Computed values

When an adatom of F on free-standing monolayer WSe2 (2H) under 4% biaxial tension is calculated with DFT-HSE06 (remark: such sites, shapes and spins missed their lab check), the F height above the top atomic layer in charge state 0 is 1.72 Å, the net Bader charge of F in the 0 charge state is -0.61 e, the N_↑ − N_↓ (q = -1) is 0.0 μB, the shortest F–Se bond length, charge state -1 is 2.52 Å, the F height above the top atomic layer in charge state -1 is 1.63 Å and the net Bader charge of F in the -1 charge state is -0.80 e.